Calculated properties

ErPt3Al5 [Pnma] / DFT (r2SCAN) / formation energy per atom -1.1 eV/atom
monoclinic Sr4In5Ge2 [P2/m] / DFT (r2SCAN) / resistivity–mean free path product along the worst axis 29.9 ×10⁻¹⁶ Ω m²